DFT results

compound  space group  system  method  remark  calculated band gap [eV]  experimental value
RuRh4Al5  P4/mmm  -  PBEsol  -  0.0  -
tetragonal BeMgGe2P4  #82  -  HSE06  -  2.0  -
molybdenum monophosphide  -  thin film exposing the (110) face, with a thickness of about 8 Å  r2SCAN  -  0.0  -
(001) cubic NaO3Cl surface  -  9.9 Å slab  HSE06  -  7.0  -
(10-10) trigonal In3NiPd surface  #164  15.4 Å slab  HSE06  -  0.0  -
(110) tetragonal ZnAgSc4 surface  #123  9.2 Å slab  HSE06  -  0.0  -
ScAl2Si  I-4m2  (100) surface, 5.8 Å film  PBEsol  -  0.0  -
(10-10) hexagonal AlCrTaC surface  #186  5.1 Å slab  PBEsol+DMFT  -  0.0  -
tetragonal Pd2Ti3  #123  -  HSE06  -  0.0  -
(11-20) trigonal NbTaC surface  #156  7.8 Å slab  MS-B86bl  -  0.0  -
(0001) rhombohedral Ta3C2 surface  #167  9.9 Å slab  LDA  -  0.0  -
Hf3Rh4Ni  P4/mmm  -  PBEsol  -  0.0  -
(11-20) rhombohedral Cd5S3Te2 surface  #160  4.3 Å slab  HISS  -  3.2  CdS0.6Te0.4 (alloy): optical gap = 1.54 eV (film, direct allowed transition, Tauc plot)
Zr4TaC4  I4/m  (100) surface, 14.5 Å film  r2SCAN+SOC  -  0.0  -
RuRhAlSi  F-43m  (110) surface, 8.3 Å film  HSE12s  -  0.0  -
Cu2ZnSiS3Te  Cc  -  optB88-vdW  -  0.2  -
tetragonal BiPd4Pt4  #139  -  r2SCAN+SOC  -  0.0  -
(010) monoclinic Sc5YS6 surface  #12  11.0 Å slab  HISS+SOC  -  0.0  -
Ag2HgGeSe3Te  Cm  (010) surface, 12.6 Å film  HSE12  -  1.7  -
(100) orthorhombic sodium aurate surface  #63  3.6 Å slab  PBEsol  -  1.6  -
hexagonal GaZnMn4C2  #187  -  PBEsol  -  0.0  -
(11-20) trigonal YSr2S3 surface  #164  8.1 Å slab  HSE06  -  0.0  -
(100) orthorhombic Nb2MgS4 surface  #58  5.7 Å slab  HSE06  -  0.8  -
(110) monoclinic strontium metavanadate surface  #12  6.7 Å slab  HSE06  doubtful: the cells may differ in a second way, such as a distortion that only some of them made, so their differences needn't come from the stated change  4.1  -
(110) tetragonal ZnAgZr4 surface  #123  6.9 Å slab  HISS+SOC  -  0.0  -
monoclinic GaPtS  #4  -  HISS  -  0.8  -
tetragonal TaZr2Si2  #127  -  r2SCAN  -  0.0  -
LaYPt2  Amm2  (010) surface, 11.5 Å film  HSE06  -  0.0  -
tetragonal Ni3Fe3CoMn  #107  -  HSE06  -  0.0  -
rock-salt YTe  Fm-3m  -  HSE06  -  0.0  band gap = 0 eV (a metal, no gap)
bct Sn  I4/mmm  (001) surface, 21.9 Å film  HSE06  -  0.0  bulk Sn (α): band gap = 0.0 eV (300 K, direct)
AgRbS3  -  thin film exposing the (001) face, approximately 10 Å thick, indexed in the ordered unit cell, with Se on the outermost S sites  sX-LDA  -  2.0  -